According to CCSD(T) at the basis limit, the GeH(CH3) + H3C–SiH3 insertion reaction has an energy of the insertion transition state relative to the free reactants of 74.94 kJ/mol, a net energy change from reactants to products of -147.58 kJ/mol and a singlet–triplet gap of the inserting species of 122.48 kJ/mol.
At the r²SCAN (VASP, on a learned potential's structure, cutoff ev: 450, mesh ang: 32) level, a Σ = 27 (115) CSL boundary in copper with both the spacious and the compact atomic site left vacant shows a grain boundary segregation energy per defect of -1.17 eV and a grain boundary energy of 0.815 J m-2.
At the the mean of r²SCAN and BEEF-vdW level, oxygen on Zr(0001) at +2% strain shows an oxygen adsorption energy (θ = 1/4 ML) of -6.12 eV, a differential O adsorption energy from 1/4 to 1/2 ML of -5.93 eV, a differential O adsorption energy from 1/2 to 1 ML of -5.30 eV, a ΔWF at 1/4 ML coverage of -0.18 eV, a vertical vibrational frequency of oxygen at a coverage of 1/4 monolayer of 413 cm^-1 and an E(swapped) − E(unswapped) for the top two layers under oxygen of 0.00 eV atom⁻¹.
At the r²SCAN (our DFT code, on VASP's structure) level, C-doped a-Ti0.50(Si,Ge)0.50/Si0.5Ge0.5 contact sample 17 (dopant on Si site 1, plane 2, coordination: 2 Ge + 2 Si) shows a dopant segregation energy referenced to the bulk of -0.2 eV and a ΦBn shift of 0.007 eV.
According to r2SCAN, the Σ = 11 (113) boundary in cobalt with fluorine segregated to the large-volume substitutional site has a grain-boundary free volume of 1.16 Å and an area-specific resistance of 2.245 fΩ m².
At the HSE06 (CP2K, on relaxed structures, auxiliary basis: admm-tz2p, mesh: 1) level, a single B hop via Si⁰-Si²⁺-O (q = +1, Si(001)/SiO2 interface, model A, entry no. 47, r(Si-Si) = 2.36 Å, θ(Si-O-Si) = 147°) shows a form. energy (ref. atom in c-Si and same-charge host) of 1.83 eV.
At the the mean of r²SCAN and BEEF-vdW level, atomic oxygen on the Pd(111) surface following a 300 L O2 exposure at 600 K shows a differential adsorption energy of atomic oxygen at the coverage reached of -1.39 eV and an adsorption energy averaged over all adsorbed O atoms of -1.40 eV.
At the r2SCAN level, the Al dopant occupying Si site 1 in plane 1 of an amorphous Ti0.50Si0.50 contact to Si (1 Ti and 4 Si nearest neighbors, sample 23) shows a dopant-induced volume change of -0.334 Å3, a residual energy after dopant removal of -0.00011 eV and a size of the volume change retained after the dopant is taken out of 0.0023 Å3.
According to CCSD(T) at the basis limit, the Ga(OH) + H3Si–SiH3 insertion reaction has an energy of the insertion transition state relative to the free reactants of 176.99 kJ/mol, a net energy change from reactants to products of -21.45 kJ/mol and a singlet–triplet gap of the inserting species of 352.09 kJ/mol.
At the r²SCAN (VASP, on a learned potential's structure, cutoff ev: 450, mesh ang: 32) level, the Cu Σ19(331) GB with C_i at site 1 shows a grain boundary segregation energy per defect of -0.59 eV.
At the r²SCAN (VASP, relaxed, k points: 6) level, a-Ti0.50Si0.50/Si interface model 20 with B_Si in plane 5 (site 2, 4 Si in the first shell) shows a dopant segregation energy referenced to the bulk of -0.24 eV, a ΦBn shift of 1.081 eV and a dopant-induced volume change of -11.4 Å3.
According to MP2 (Psi4), the SiHF + H3CH2Si–PH2 insertion reaction has a net energy change from reactants to products of -193.15 kJ/mol.
According to r²SCAN (our DFT code, on a learned potential's structure, grain ang: 15, mesh ang: 32, relaxed ang: 10), a Σ = 19 (116) tungsten grain boundary with a substitutional chlorine solute on the expanded site has a grain boundary segregation energy per defect of -3.10 eV.
According to HSE06 (CP2K, on relaxed structures, arrangements: 3, auxiliary basis: admm-tz2p), Sb hopping along Si⁰-Si³⁺-O at a Si(001)/SiO2 interface, model B (entry 5: Si-Si 2.34 Å, Si-O-Si 137°) at +0.4% strain has an energy difference for the hop (final minus initial) of 0.870 eV.
At the the mean of r²SCAN and BEEF-vdW level, O2 on Nb(110), with oxygen at 3/8 ML, away from the pair shows an energy barrier for O2 dissociation of 0.00 eV, a dissociative ΔE_ads of O2 of -9.35 eV and a surface work function φ prior to O2 adsorption of 4.69 eV.
According to HSE06 (our DFT code, free layers: 2, k points: 12, layers: 4), oxygen chemisorbed on a one-atom-thick scandium overlayer on the (0001) face of hafnium has an oxygen adsorption energy (θ = 1/4 ML) of -6.32 eV.
According to HSE06 (CP2K, on relaxed structures, arrangements: 3), Ge migration along the Si⁰–Si²⁺–O path at the Si(001)/SiO2 interface (model A, entry 38, Si–Si distance 2.34 Å, Si–O–Si angle 143°) has an E_f (relative to the atom in c-Si) of 4.89 eV.
According to HSE06 (VASP, on a learned potential's structure, cutoff ev: 650, fock grid: Normal, mesh: 3), sulfur migration via the Si³⁺–O–Si³⁺ linkage with a bond angle of 137° (site 13) in model D of the Si(110)–SiO2 interface has an E_f (relative to the atom in c-Si) of 1.23 eV.
According to r2SCAN, the Σ27(552) boundary of Mo with a single vacancy (large-volume site) has a grain boundary segregation energy per defect of -0.292 eV, a grain boundary energy of 3.465 J m-2 and a grain-boundary free volume of 0.680 Å.
At the CCSD(T) at the basis limit level, the AlCl + ClH2Si–OH insertion reaction shows a binding energy Eb of the complex of 28.16 kJ/mol, an energy of the insertion transition state relative to the free reactants of 54.31 kJ/mol and a net energy change from reactants to products of -95.67 kJ/mol.
According to r²SCAN (our DFT code, on a learned potential's structure, mesh ang: 32), the Ir Σ13(134) GB with interstitial C (site 3), substitutional F (expanded site) and substitutional N (compressed site) has a grain boundary segregation energy per defect of -0.75 eV and a grain boundary energy of 0.91 J m-2.
According to r²SCAN (CP2K, relaxed), an elementary phosphorus jump along O–Si⁴⁺–O in the amorphous SiO2 network (model A, around site 79, intertetrahedral Si–O–Si angles 137° and 138°) has an Em of 1.23 eV.
According to HSE06 with spin–orbit coupling, Al for Si in plane 2 (site 4, with 4 Si as neighbours) at a contact of amorphous Pt0.50Si0.50 on Si, sample 2 has a dopant segregation energy referenced to the bulk of -0.64 eV and a ΦBn shift of 0.152 eV.
According to r²SCAN (VASP, on a learned potential's structure, cutoff ev: 450, mesh ang: 32, semicore: True), a (10-12) grain boundary in Ru with O for its tight atom has a grain boundary segregation energy per defect of -1.93 eV and a grain boundary energy of -0.78 J m-2.
At the HSE06 (VASP, on relaxed structures, arrangements: 3, cutoff ev: 520, force limit: 0.025, mesh: 1, relaxer: hse06, test path: True) level, Cu diffusion via the O-Si⁴⁺-O path in a-SiO2 with net charge +1 (model B, site 70, Si-O-Si bond angles of 132° and 141°) shows an Em of 3.03 eV.
According to r2SCAN, sample 18 of the Si0.5Ge0.5/amorphous Ti0.50(Si,Ge)0.50 junction with Si replaced by B at site 1 of plane 1 (neighbour shell of 1 Ti, 1 Ge and 3 Si) has a dopant-induced volume change of -8.22 Å3, a residual energy after dopant removal of 0.0011 eV and a size of the volume change retained after the dopant is taken out of 0.28 Å3.
According to HSE06 (VASP, unrelaxed, k points: 2), an amorphous Ti0.62Si0.38 contact on Si (sample 2) with As in place of the Si atom at site 11 in the film (adjacent to 6 Ti and 2 Si) has a dopant segregation energy referenced to the bulk of -0.74 eV and a ΦBn shift of -0.045 eV.
According to LDA (Quantum ESPRESSO, on a learned potential's structure, mesh ang: 31), a Σ = 3 (112) boundary in molybdenum with S_Mo at the site of large free volume has a grain boundary segregation energy per defect of -0.94 eV and a grain boundary energy of -0.61 J m-2.
At the r2SCAN level, P for Si in plane 4 (site 1, with 2 Ge and 2 Si as neighbours) at a contact of amorphous Ti0.50(Si,Ge)0.50 on Si0.5Ge0.5, wide sample 4 shows a dopant-induced volume change of 0.544 Å3, a residual energy after dopant removal of -6e-05 eV and a size of the volume change retained after the dopant is taken out of 0.32 Å3.
At the r²SCAN (VASP, free layers: 3, k points: 12, layers: 6) level, oxygen on a monolayer of Ta on Ir on Ta(110) at -2% strain shows an oxygen adsorption energy (θ = 1/4 ML) of -5.28 eV, a differential O adsorption energy from 1/4 to 1/2 ML of -5.22 eV and a differential O adsorption energy from 1/2 to 1 ML of -4.08 eV.
According to r²SCAN (VASP, relaxed, k points: 4, spin orbit: False), a-Mo0.33Si0.67/Si interface model 3 with Sn_Si in plane 3 (site 1, 4 Si in the first shell) has a dopant segregation energy referenced to the bulk of 0.18 eV, a ΦBn shift of -0.102 eV and a dopant-induced volume change of 6.38 Å3.
According to HSE06, Si migration along the O-Si⁴⁺-O path at the Si(110)/SiO2 interface (model B, around site 8, Si-O-Si angles 129° and 139°) has an E_f (relative to the atom in c-Si) of 4.16 eV.